First-principles data

1. CsAgTe (space group P6₃/mmc): GGA-PBEsol volume per atom 36.1 Å³/atom
2. KNaYScS4 (space group P2/m): GGA-PBEsol volume per atom 22.6 Å³/atom